Computed values

MgO/NiO/MgO/Pd(100) heterostructure (ε = +1.5%); PBE+U; work function: 3.38 eV; ordering energy: 92.8 meV; film's stress: -15.4 N/m; work of separation: 0.733 J/m²
2% tensile-strained NiO/ZnO/Ag(100) heterostructure; VASP (PBE+U); work function: 3.92 eV; ordering energy: 37.3 meV; film's stress: 4.19 N/m; work of separation: 0.326 J/m²
Au(100)/MgO/NiO heterostructure at a strain of +1.5%; our DFT code (PBE); work function: 4.66 eV; ordering energy: 121 meV; film's stress: 5.53 N/m; work of separation: 0.457 J/m²
Ag(100)/MgO/MnO heterostructure; our DFT code (r2SCAN); work function: 2.95 eV; ordering energy: 28.0 meV; film's stress: -0.993 N/m; work of separation: 0.650 J/m²